Q: What does DD-r2SCAN give for a Co dopant on a La site in hexagonal lanthanum oxide (net spin 6 μB at charge +2 and 5 μB at charge +1) (remark: the same atoms are lower as another defect; the spin is unsure; the host also self-traps holes; such values missed their lab check)?
A: The vertical luminescence energy for valence-band hole capture, initial defect charge +1 is 0.08 eV and the vertical photoionization energy for hole emission from charge state +2 is 2.36 eV.

Q: What does DFT (r2SCAN) give for vacancy-mediated migration of Rh in zirconium nitride (ZrN) in Fm-3m (on N's site, paired with a vacancy of N) (remark: not checked against measurements; activation energies built on it missed their lab check)?
A: The 3D migration barrier is 3.31 eV and the energy of the highest solute–vacancy exchange transition state above the lowest-energy solute–vacancy pair is 2.25 eV.

Task: estimate the transition-state theory with Eckart tunneling on PBE0-D3(BJ)//ωB97X-D3(BJ) (ωB97X-V for some structures) result for NiCl2 + SiH2Cl2 → Ni(SiHCl2)Cl + HCl (silylation, gas phase) (remark: not checked against measurements; needs a change of spin, so may be far slower; another path, which needs no crossing of spins, may set the rate).
Answer: singlet-channel log₁₀[k_∞(100 °C)/(cm³ molecule⁻¹ s⁻¹)] -23.5, singlet-channel log₁₀[k_∞(200 °C)/(cm³ molecule⁻¹ s⁻¹)] -21.1, singlet-channel log₁₀[k_∞(300 °C)/(cm³ molecule⁻¹ s⁻¹)] -19.7 and singlet-channel log₁₀[k_∞(400 °C)/(cm³ molecule⁻¹ s⁻¹)] -18.7

Q: What does DFT (r2SCAN) give for a pair made of a B dopant on a Si site and a Mg dopant on a Si site in 4H-silicon carbide in P6_3mc (4H polytype, charge -2, C1 symmetry, local vibrational mode: the highest of 3, mostly of atoms other than the defect's B, in a phonon gap) (remark: its lab check passed, but had no case like this)?
A: The isotopic shift Δν in the harmonic approximation (¹⁰B relative to ¹¹B at the B atom of the defect) is 2.4 cm⁻¹.

Task: estimate the BEEF-vdW on rescaled rev-vdW-DF2 geometries result for interstitial S in the subsurface of Co/Si-terminated CoSi2(110) (1.2 S atoms/nm², most stable site 2.15 to 4.3 Å deep) (remark: the same calculation in rev-vdW-DF2 missed its lab check on pure metals; a host atom moved far off its site).
Answer: S absorption energy relative to H2S(g) − H2(g) (negative if exothermic) 3.42 eV and ΔE vs. S(ads) 4.57 eV

Task: estimate the hybrid DFT (HSE06) result for a pair made of a Hf dopant on an In site and the O vacancy in bixbyite indium oxide in Ia-3 (on the In site with 6 O neighbours at a mean 2.19 Å, net spin 0 μB at charge +3 and 1 μB at charge +2) (remark: the pair isn't bound at some charges; from an extrapolated curve; such values missed their lab check).
Answer: relaxation energy in charge state +2, from the equilibrium geometry of charge state +3 0.55 eV and Huang-Rhys parameter for charge state +2, from the relaxed geometry of charge state +3 25

Task: estimate the PBEsol at r2SCAN's lattice result for a pair made of a B dopant on a Ga site and an O dopant on an As site in gallium arsenide (GaAs) (charge -1, Cs symmetry, local vibrational mode: the highest of 4, mainly a stretch of O-B).
Answer: harmonic vibrational frequency (64-site supercell, single k-point) 1258 cm⁻¹

Q: What does harmonic transition-state theory on rev-vdW-DF2 give for nitrogen loss from adsorbed HfNCl3 (HfNCl3* → HfCl3* + N*) on the Hf/N-terminated HfN(100) slab (remark: this method missed its lab check on barriers; the saddle has no imaginary mode on a rigid slab; the barrier may be too low, as DFT didn't follow the whole path)?
A: The log10(k_f/s⁻¹) at 200 °C is -25.5, the log10(k_f/s⁻¹) at 300 °C is -18.8, the log10(k_f/s⁻¹) at 400 °C is -14.2 and the log10 of the site-normalized backward rate constant in s⁻¹ at unit coverages, 300 °C is 6.0.